Calculated properties

Ga3P2Sb (P3m1)
functional: r²SCAN
D_calc: 4.740 g/cm^3
avg. NN distance r_NN: 2.401 Å
lattice parameter along the a axis: 4.012 Å
lattice parameter c: 9.871 Å
mean bond length between the Ga site and its 4 nearest neighbours: 2.464 Å